First-principles data

## Co₂Pd₃Mn₄ (C2/m, #12)
optB88-vdW results
density of states within about 0.4 eV of the Fermi level: 1.205 states/eV per atom
spin polarisation near the Fermi level: 25.60 %
largest spin moment on one atom: 3.286 μB

## γ2-Mn₅Al₈, aluminum-site iridium (next to 9 Al and 3 Mn), 1-in-16 replacement
r2SCAN+rVV10 results
density of states within about 0.4 eV of the Fermi level: 0.407 states/eV per atom
spin polarisation near the Fermi level: -29.40 %
net spin moment of the cell: 29.96 μB
largest spin moment on one atom: 3.421 μB

## Y₆Rh₅Cu (Cmmm, #65)
PBEsol results
density of states within about 0.4 eV of the Fermi level: 0.534 states/eV per atom
shear modulus (Hill average): 36.19 GPa
Young's modulus (Hill average): 98.05 GPa
Poisson's ratio (Hill average): 0.355
longitudinal speed of sound in a polycrystal: 4.512 km/s
transverse speed of sound in a polycrystal: 2.141 km/s

## InB₄N₄P (R3m, #160)
HSEsol results
density of states within about 0.4 eV of the Fermi level: 0.111 states/eV per atom

## CaPtSn (P31m, #157), neutral platinum-site vacancy (next to 6 Ca and 3 Sn), cell size N_atoms = 27
LDA results
density of states within about 0.4 eV of the Fermi level: 0.504 states/eV per atom

## V₄C₂Si (Cmcm, #63)
SOGGA results
density of states within about 0.4 eV of the Fermi level: 0.601 states/eV per atom

## NpB₂C (R3̄m, #166), boron-site phosphorus, 1-in-12 replacement
PBEsol results
density of states within about 0.4 eV of the Fermi level: 1.301 states/eV per atom
spin polarisation near the Fermi level: 68.74 %
net spin moment of the cell: 19.27 μB
largest spin moment on one atom: 2.908 μB

## AuAg₁₄Bi (Amm2, #38)
SCAN+rVV10 results
density of states within about 0.4 eV of the Fermi level: 0.287 states/eV per atom

## MnAl (Pm-3m), Be substituting for Mn, 25% Be
vdW-DF-cx results
density of states within about 0.4 eV of the Fermi level: 0.854 states/eV per atom
spin polarisation near the Fermi level: -54.67 %
net spin moment of the cell: 4.217 μB
largest spin moment on one atom: 1.430 μB

## Au4Cu (I4/mmm), neutral Au vacancy (next to 12 Au), 25-atom cell
vdW-DF3-opt1 results
density of states within about 0.4 eV of the Fermi level: 0.274 states/eV per atom

## Ti₄InSnC₂ (P6̄m2, #187), neutral titanium on the indium site, cell size N_atoms = 32
HSE06 results
density of states within about 0.4 eV of the Fermi level: 0.371 states/eV per atom

## Nb₃Au₂ (I4/mmm, #139), niobium-site molybdenum (next to 2 Au and 12 Nb), 1-in-15 replacement
r2SCAN results
density of states within about 0.4 eV of the Fermi level: 0.597 states/eV per atom

## Sc3Ru2Ga (P4/mmm)
HSE06 results
density of states within about 0.4 eV of the Fermi level: 0.369 states/eV per atom
shear modulus (Hill average): 68.82 GPa
Young's modulus (Hill average): 174.6 GPa
elastic constant C11: 235.0 GPa
elastic constant C12: 69.81 GPa
elastic constant C13: 84.44 GPa

## La₃Y₃ScSe₈ (R3̄m, #166)
HSE06 results
density of states within about 0.4 eV of the Fermi level: 0.405 states/eV per atom

## PdNi₂Si₂ (P4/mbm, #127), neutral palladium on the nickel site, cell size N_atoms = 30
MGGAC results
density of states within about 0.4 eV of the Fermi level: 0.165 states/eV per atom

## Nb4WGe3 (C2/c), neutral W vacancy, 32-atom cell
r2SCAN+SOC results
density of states within about 0.4 eV of the Fermi level: 0.557 states/eV per atom

## Sr₂Pt₄Al₃Si (C222, #21)
PBEsol results
density of states within about 0.4 eV of the Fermi level: 0.512 states/eV per atom

## Ru₅CoAl₆ (P4/mmm, #123), neutral cobalt on the ruthenium site (site 2 of 3), cell size N_atoms = 24
PBEsol results
density of states within about 0.4 eV of the Fermi level: 0.699 states/eV per atom

## RhNiCu₆ (P4/mmm, #123)
r2SCAN results
density of states within about 0.4 eV of the Fermi level: 0.743 states/eV per atom

## PtCu3 (Pm-3m), As substituting for Pt, 1 in 8
PBEsol results
density of states within about 0.4 eV of the Fermi level: 0.360 states/eV per atom

## Sn4BiTe5 (R-3m), neutral Te vacancy (site 1 of 3), 30-atom cell
vdW-DF-cx results
density of states within about 0.4 eV of the Fermi level: 0.292 states/eV per atom

## In₃Se₄ (R3̄m, #166), indium-site antimony (6-fold site), 1-in-12 replacement
r2SCAN+rVV10 results
density of states within about 0.4 eV of the Fermi level: 0.249 states/eV per atom

## ScNi₄As₂ (P4₂/mnm, #136), scandium-site zirconium, 1-in-4 replacement
LDA results
density of states within about 0.4 eV of the Fermi level: 0.732 states/eV per atom

## TaWN (P31m, #157), nitrogen-site carbon (site 2 of 2), 1-in-9 replacement
r2SCAN+SOC results
density of states within about 0.4 eV of the Fermi level: 0.440 states/eV per atom

## Mg₃La₃AuIn₂ (P31m, #157), neutral lanthanum-site vacancy, cell size N_atoms = 27
r2SCAN+SOC results
density of states within about 0.4 eV of the Fermi level: 0.823 states/eV per atom

## RhPd4 (R-3m), neutral Pd vacancy (next to 12 Pd), 35-atom cell
r2SCAN+SOC results
density of states within about 0.4 eV of the Fermi level: 1.609 states/eV per atom

## MoP2 (Cmc21), Nb substituting for Mo, 1 in 12
HSE06 results
density of states within about 0.4 eV of the Fermi level: 0.134 states/eV per atom

## Hf₂Ti₂Al₃ (Cmmm, #65), neutral hafnium on the titanium site, cell size N_atoms = 28
r2SCAN+SOC results
density of states within about 0.4 eV of the Fermi level: 0.526 states/eV per atom

## YRh₄Si₂ (P4₂/mnm, #136), silicon-site gallium, 1-in-8 replacement
optPBE-vdW results
density of states within about 0.4 eV of the Fermi level: 0.676 states/eV per atom

## B2 VRu, vanadium-site manganese, 6.25% Mn-doped
PBEsol results
density of states within about 0.4 eV of the Fermi level: 1.362 states/eV per atom
spin polarisation near the Fermi level: -1.35 %
net spin moment of the cell: 4.186 μB
largest spin moment on one atom: 3.327 μB

## Pt₇Al (Fm3̄m, #225)
PBEsol+SOC results
density of states within about 0.4 eV of the Fermi level: 0.929 states/eV per atom

## CaMgPt₂Al₂ (P3̄m1, #164), aluminum-site indium, 1-in-12 replacement
MS2 results
density of states within about 0.4 eV of the Fermi level: 0.366 states/eV per atom